Calculated properties

When the (110) surface of Mn2IrAl (space group F-43m) (6.2 Å film) is calculated with r2SCAN+rVV10, the density of states within about 0.2 eV of the Fermi energy is 0.395 states/eV per atom, the spin polarisation near the Fermi level is -8.97 % and the maximum local spin moment is 4.139 μ_B.